a free-standing (001) film of 6 cation layers cut from tetragonal (P42/nmc) HfO2, indexed on a 3.6 × 3.6 × 5.2 Å cell, 2×1 cell, bare by r²SCAN+rVV10 (remark: not checked against measurements; it may have no barrier to the lower form; only metastable) -> effective coordination number in cation layer 1 (counted from the surface, mean of both faces) 4.7, effective coordination number in cation layer 2 (counted from the surface, mean of both faces) 5.8, effective coordination number in cation layer 3 (counted from the surface, mean of both faces) 6.2
a free-standing (001) film of 6 cation layers cut from θ (C2/m) Al2O3, indexed on a 11.8 × 2.9 × 5.6 Å cell, 2×1 cell, with 2 H2O taken up on each face per 34 Å² cell by r²SCAN+rVV10 (remark: not checked against measurements) -> effective coordination number in cation layer 1 (counted from the surface, mean of both faces) 4.9, effective coordination number in cation layer 2 (counted from the surface, mean of both faces) 4.9, effective coordination number in cation layer 3 (counted from the surface, mean of both faces) 4.9
a free-standing (011) film of 8 cation layers cut from monoclinic (P21/c) Hf0.5Zr0.5O2, Hf and Zr in alternate planes, with 2 H2O taken up on each face per 38 Å² cell by r²SCAN+rVV10 (remark: not checked against measurements; sensitive to the arrangement of H) -> effective coordination number in cation layer 1 (counted from the face with the higher vacuum level) 6.1, effective coordination number in cation layer 2 (counted from the face with the higher vacuum level) 6.7, effective coordination number in cation layer 3 (counted from the face with the higher vacuum level) 6.7, effective coordination number in cation layer 4 (counted from the face with the higher vacuum level) 6.7, effective coordination number in cation layer 5 (counted from the face with the higher vacuum level) 6.7, effective coordination number in cation layer 6 (counted from the face with the higher vacuum level) 6.7
a free-standing (110) film of 2 cation layers cut from tetragonal (P42/nmc) ZrO2, indexed on a 3.6 × 3.6 × 5.2 Å cell, with 2 H2O taken up on each face per 26 Å² cell by r²SCAN+rVV10 (remark: not checked against measurements) -> effective coordination number in cation layer 1 (counted from the surface, mean of both faces) 7.1
unsupported 6-cation-layer slab model of the rutile (P42/mnm) TiO2 (101) surface, 2×1 cell, with 1 × (O replaced by 2 F) on each face per 50 Å² cell by r²SCAN+rVV10 (remark: not checked against measurements) -> effective coordination number in cation layer 1 (counted from the surface, mean of both faces) 4.5, effective coordination number in cation layer 2 (counted from the surface, mean of both faces) 5.7, effective coordination number in cation layer 3 (counted from the surface, mean of both faces) 5.9